Computed values

Al2GaN3 (Cm)
functional: HSE
magnetic moment per atom: 0.00 Bohr magnetons per atom

YZrFe4Si4 (P4/mmm)
functional: r²SCAN
magnetic moment per atom: 1.01 Bohr magnetons per atom

ThOSe (P4/nmm)
functional: GGA-PBE
magnetic moment per atom: 0.00 Bohr magnetons per atom

Gd(OH)3·H2O (P2_1)
functional: r2SCAN+rVV10
magnetic moment per atom: 0.00 Bohr magnetons per atom

CsTlTa2S6 (P3m1)
functional: r²SCAN
magnetic moment per atom: 0.00 Bohr magnetons per atom

MgCaCs2F6 (P6_3/mmc)
functional: r2SCAN0
magnetic moment per atom: 0.00 Bohr magnetons per atom

Li4Ni3SnO8 (C2/m)
functional: r2SCAN+U
magnetic moment per atom: 0.25 Bohr magnetons per atom

CdInAlTe4 (I-4)
functional: r²SCAN
magnetic moment per atom: 0.00 Bohr magnetons per atom

Li2MgGeO4 (I-4m2)
functional: r²SCAN
magnetic moment per atom: 0.00 Bohr magnetons per atom

GaTeI (P3m1)
functional: r2SCAN+rVV10
magnetic moment per atom: 0.00 Bohr magnetons per atom

ThB12 (Fm-3m)
functional: r²SCAN
magnetic moment per atom: 0.00 Bohr magnetons per atom

Al2BiNaO6 (R3)
functional: r²SCAN
magnetic moment per atom: 0.00 Bohr magnetons per atom

Fe13Pr6Ge (I4/mcm)
functional: r²SCAN
remark: 4f moments left out
magnetic moment per atom: 0.00 Bohr magnetons per atom

NbNiIr (Pmmn)
functional: r²SCAN
magnetic moment per atom: 0.00 Bohr magnetons per atom

V2Hf4O11 (C2/m)
functional: GGA-PBE
magnetic moment per atom: 0.00 Bohr magnetons per atom

ordered Cs0.6Li0.4F (I2_13)
functional: r²SCAN
magnetic moment per atom: 0.00 Bohr magnetons per atom

norbergite-type Fe3BO6
functional: r2SCAN+U
magnetic moment per atom: 0.00 Bohr magnetons per atom

ZrCa2Cl8 (P2_1/c)
functional: r2SCAN+rVV10
magnetic moment per atom: 0.00 Bohr magnetons per atom

CdSr2As2 (Cmc2_1)
functional: HSE
magnetic moment per atom: 0.00 Bohr magnetons per atom

Co5Ca3O10 (P1)
functional: r2SCAN+U
remark: the magnetic order is undecided
magnetic moment per atom: 0.06 Bohr magnetons per atom

Li2RuSbO6 (Pnn2)
functional: r²SCAN
magnetic moment per atom: 0.00 Bohr magnetons per atom

orthorhombic FeLaO3 (Pnma)
functional: r2SCAN+U
magnetic moment per atom: 0.00 Bohr magnetons per atom
measured: saturation moment per atom 0.0088 μB (orthorhombic perovskite, single crystal, in a saturating field, weak ferromagnetic moment of canted antiferromagnet, bulk)

Sn2TlCs2 (C2/c)
functional: GGA-PBE
magnetic moment per atom: 0.00 Bohr magnetons per atom

ZnCuNaTe2 (P3m1)
functional: GGA-PBE
magnetic moment per atom: 0.00 Bohr magnetons per atom

SiPN3 (Cm)
functional: r²SCAN
magnetic moment per atom: 0.00 Bohr magnetons per atom

Mn2RuGe (P4/mmm)
functional: r²SCAN
magnetic moment per atom: 0.00 Bohr magnetons per atom

Ir2LuSi2 (P4/nmm)
functional: r²SCAN
magnetic moment per atom: 0.00 Bohr magnetons per atom

KNaSeS (P63mc)
functional: r2SCAN+rVV10
magnetic moment per atom: 0.00 Bohr magnetons per atom

Sr4O(PO4)2 (I-42m)
functional: r²SCAN
magnetic moment per atom: 0.00 Bohr magnetons per atom

MnLa2NaO6 (P2_1/c)
functional: GGA-PBE
magnetic moment per atom: 0.20 Bohr magnetons per atom

AlIr2Lu (Fm-3m)
functional: r²SCAN
magnetic moment per atom: 0.00 Bohr magnetons per atom

Ni3Mg2P (R-3m)
functional: r²SCAN
magnetic moment per atom: 0.00 Bohr magnetons per atom